Task: estimate the PET-MAD-S 1.6 (machine-learned potential) result for Sc4AlN5 (Immm) (+1.6% biaxial strain in the (010) plane).
Answer: mean atomic volume 11.0 Å3/atom